Crystal & Space group & System & Method & Elastic strain energy [meV/atom] & Tension-positive uniaxial stress [GPa] \\
\hline
cubic Na4H3F & Pm-3m & -1% uniaxial strain along [110] & PET-OMat-S (machine-learned potential) & 0.227 & -0.540 \\